Simulation summary

Crystal	Symmetry	System	Functional	Remark	Result
Al$_{3}$Ir	P6$_{3}$/mmc	free-standing (0001) slab, 3.1 nm thick,, atomic layers: 24, termination: Al on both faces, as-cut spacing to next Al/Ir layer: 1.32 Å	PBEsol on rescaled r2SCAN geometries	not checked against measurements	formation energy per atom relative to the parent bulk crystal at 0 K 0.098 eV/atom; excess energy per unit nominal surface area at 0 K 1.58 J/m²
Br-doped InGaZnO$_{4}$ (R3m, 2.78% of O sites substituted, 1.4×10²¹ cm⁻³)	-	Ga/Zn layer-ordered crystal, charge-neutral dopants repeated periodically, Ga_1Zn_3-coordinated Cs site, cell at the pristine-host r2SCAN lattice, spin-orbit omitted	TASK on r2SCAN geometries	the same calculation in HSE06 missed its lab check	computed doping-induced band gap change between the host-like band edges 0.105 eV
the reaction Ru(CH2CHCH2)2(cod)* → Ru(CH2CHCH2)(CH2CHCH)(cod)* + H* on Ru(0001) precovered with 7.5 O per nm²	-	1.59 nm² cell, cod: 1,5-cyclooctadiene	optB88-vdW//rev-vdW-DF2	the same calculation in rev-vdW-DF2 missed its lab check on clean surfaces' barriers; any barrier to entering the layer is left out	energy of the activated complex relative to the reactant in the gas phase -0.97 eV
CaNiIn$_{4}$	Cmcm	Fuchs–Sondheimer p = 0, no grain-boundary scattering, averaged over orientations	r2SCAN + SOC + a Boltzmann size-effect model	not checked against measurements; its bulk resistivity comes from a calculation that missed its lab check	ρ(295 K) of a square wire, w = h = 5 nm 50.9 uOhm cm; ρ(295 K) of a square wire, w = h = 10 nm 33.2 uOhm cm; ρ(295 K) of a square wire, w = h = 20 nm 24.2 uOhm cm; ρ(295 K) of a square wire, w = h = 50 nm 19.0 uOhm cm
GaN	-	Cd substitutional on Ga adjacent to a S substitutional on N ($\mathrm{Cd_{Ga}}$–$\mathrm{S_{N}}$), charge +1, spin 1/2, about C1 symmetry, nucleus: N with 3 Ga at 1.94 to 1.95 Å and 1 Cd at 2.21 Å, with the most spin	r2SCAN on HSE06 geometries	in a test radical the isotropic part was over 25% off the all-electron value	¹⁴N isotropic hyperfine coupling constant 17.9 MHz; dipolar hyperfine coupling T of ¹⁴N (A∥ = A$_{iso}$ + 2T) 13.7 MHz
reaction CH$_{3}$N* → CH$_{2}$N* + H* on Al-terminated D023-ZrAl$_{3}$(110)	-	-	rev-vdW-DF2	-	stretched C-H bond length in the TS geometry (bond breaking) 1.76 angstrom; magnitude of the TS imaginary frequency with the slab atoms held fixed 675 cm⁻¹; q$_{ads}$(TS), net Bader charge -1.98 e; ZPVE correction to the forward barrier height -0.16 eV
amorphous oxide with a metal composition of In:Ga:Zn = 2:1:3	-	O atom (bonded to 1 In and 3 Zn; to 4 Zn without the defect; 2.72 Å from the defect) at interstitial H (charge +1; as a hydroxyl; nearest metals Zn at 2.4 Å, Ga at 2.4 Å, In at 2.4 Å, Zn at 2.6 Å and In at 2.7 Å)	HSE06 on r2SCAN geometries	such values missed their lab check; a learned potential made the glass; includes a lasting rearrangement of the glass	¹⁷O quadrupole coupling constant (C_Q) -2.94 MHz
Al(CH$_{3}$)$_{2}$* → Al(CH$_{3}$)* + CH$_{3}$* on Rh(100)	-	-	RPBE//rev-vdW-DF2	this method puts whole depositions too far uphill	reaction energy relative to isolated adsorbed species, without coadsorbate interactions -0.80 eV
o-HfO$_{2}$	Pca2$_{1}$	F substitutional on O adjacent to a Ti substitutional on Hf ($\mathrm{F_{O}}$–$\mathrm{Ti_{Hf}}$), charge -1, spin 1, on the O site with 3 Hf at a mean 2.10 Å, about C1 symmetry, nucleus: Ti with 6 O at 2.16 to 2.39 Å and 1 F at 2.20 Å, part of the defect and with the most spin	r2SCAN on HSE06 geometries	the electron may be partly the host's own	integrated spin magnetization in the atom's Voronoi volume 1.603 electrons
rhenium at the Σ9 (114)[1$\bar{1}$0] symmetric tilt grain boundary in bcc tungsten	-	W substitutional site, 3.5 Å off the boundary plane, 1 solute/0.85 nm²	r²SCAN	this method missed its lab check	segregation energy relative to a substitutional site in bulk W (negative = favorable segregation) -0.25 eV
monoclinic Hf$_{0.5}$Zr$_{0.5}$O$_{2}$ (P21/c)	-	epitaxially strained to the (101) plane of the polar phase at +3% biaxial strain, in its own lowest-energy orientation, single Hf$_{16}$Zr$_{16}$O$_{64}$ SQS	HSE06 on r2SCAN+rVV10 geometries	not checked against measurements	shift of the highest occupied level from its position in the polar Pca2_1 film, using anion alignment -0.24 eV; CBM position referenced to the CBM of the polar Pca21 film, using anion alignment 0.00 eV
pre-reactive complex for the protonolysis reaction Al(CH$_{3}$O)(CH$_{3}$)$_{2}$ + CH$_{3}$OH → Al(CH$_{3}$O)$_{2}$(CH$_{3}$) + CH$_{4}$ in the gas phase	-	spin singlet	ωB97X-D3(BJ)	-	d(H–C) for the bond formed by the reaction 3.55 angstrom; Mayer bond order of the H–C bond formed in the reaction 0.00
theta-Al$_{2}$O$_{3}$	-	Ga substitutional on Al adjacent to a Si substitutional on Al ($\mathrm{Ga_{Al}}$–$\mathrm{Si_{Al}}$), charge 0, spin 1/2, on the Al site with 4 O at a mean 1.77 Å and the Al site with 4 O at a mean 1.77 Å, about C1 symmetry, nucleus: O with 1 Si at 1.68 Å and 2 Al at 1.90 to 1.95 Å, 1.68 Å from the atom with the most spin	r2SCAN on HSE06 geometries	this charge is never the stable one	integrated spin magnetization in the atom's Voronoi volume 0.060 electrons
Nb	Im$\bar{3}$m	S interstitial at the 1/2⟨111⟩ screw dislocation, b = 1/2⟨111⟩, line direction ⟨111⟩, defect spacing of 8.5 Å along the line	GGA-PBEsol	the same calculation in r2SCAN missed its lab check in other metals	binding energy to the dislocation (positive = attractive) 0.63 eV
oxygen vacancy (V_O) close to the interface between amorphous HfO$_{2}$ and amorphous SiO$_{2}$	-	2.0 Å into the amorphous HfO2 from interface 2, total charge +1, reaction: H in the O vacancy → the vacancy + H on a nearby anion	HSE06 + transition-state theory with a kT/h prefactor	one path at one site in one model; not checked against measurements	decadic logarithm of the forward rate constant in 1/s, corrected for zero-point energy, at 125 °C -27.7; decadic logarithm of the forward rate constant in 1/s, corrected for zero-point energy, at 400 °C -10.9; log10 k_−1 (k_−1 in s⁻¹, reverse step, ZPE-corrected) at 125 °C 4.5; log10 k_−1 (k_−1 in s⁻¹, reverse step, ZPE-corrected) at 400 °C 8.1
missing O atom near the interface of a GeO$_{2}$ film on Ge(001)	-	0.4 Å deep in the a-GeO$_{2}$ layer measured from interface 1, bonded to 2 Ge	HSE06	one site in one model; a metastable level; this method missed its lab check; includes rebonding	defect level for the vertical transition from charge -1 to -2, measured from the germanium valence band edge 0.86 eV; Franck-Condon relaxation energy in charge state -2 after the vertical transition from -1 0.30 eV; defect level for the vertical transition from charge -2 to -1, measured from the germanium valence band edge 0.16 eV; Franck-Condon relaxation energy in charge state -1 after the vertical transition from -2 0.40 eV; ΔQ = (Σ m$_{i}$ ΔR_i²)^½ between charge states -1 and -2 10.3 amu^½ Å